Calculations on a Ga atom (bonded to 5 O at 1.83 to 2.21 Å) in a-In–Ga–Zn–O with cation ratio In:Ga:Zn = 1:3:6 (quenched sample no. 2, free of defects) with HSE06 on r²SCAN geometries (remark: such values missed their lab check; a learned potential made the glass) yield a quadrupole interaction constant C_Q of the ⁷¹Ga nucleus of -23.6 MHz.
Calculations on a Ga atom (bonded to 4 O; 3.38 Å from the defect) at an O vacancy (charge 0; the missing O was bonded to 1 In and 2 Ga; nearest metals Ga at 1.3 Å, Ga at 1.7 Å, In at 2.5 Å, Ga at 3.1 Å and Ga at 3.4 Å) in amorphous In-Ga-Zn oxide (In:Ga:Zn = 1:4:1) with DFT (r2SCAN) (remark: such values missed their lab check; a learned potential made the glass) yield a quadrupole interaction constant C_Q of the ⁷¹Ga nucleus of 17.5 MHz and a quadrupolar asymmetry parameter ηQ of 0.71.
With HSE06 on r²SCAN geometries, we obtain for a Ga atom (bonded to 5 O; 2.77 Å from the defect) at interstitial H (charge -1; as H on metal; nearest metals In at 1.9 Å, In at 2.0 Å, Ga at 2.8 Å, Ga at 3.0 Å and In at 3.1 Å) in amorphous In-Ga-Zn oxide (In:Ga:Zn = 10:1:1) (remark: such values missed their lab check; a learned potential made the glass; usually not the lowest form at this charge) a quadrupole interaction constant C_Q of the ⁷¹Ga nucleus of 19.8 MHz.
Calculations on a Ga atom (bonded to 4 O and 1 H; to 5 O without the defect; 1.73 Å from the defect) at an O vacancy holding one H (charge +1; as H on metal; the missing O was bonded to 3 Ga; nearest metals Ga at 1.7 Å, Ga at 1.8 Å, Ga at 2.4 Å, Ga at 3.0 Å and Ga at 3.1 Å) in a-Ga2O3 with HSE06 on r²SCAN geometries (remark: such values missed their lab check; a learned potential made the glass; includes a lasting rearrangement of the glass) yield a quadrupole interaction constant C_Q of the ⁷¹Ga nucleus of 21.4 MHz.